Q: What does DFT-r2SCAN give for the (112̄0) surface of N1 Pd1 Ti2 (R3̄m) (7.3-Å-thick slab)?
A: The average nearest-neighbour interatomic distance is 2.176 Å, the film thickness (nucleus to nucleus) is 5.856 Å and the minimum interatomic distance is 1.942 Å.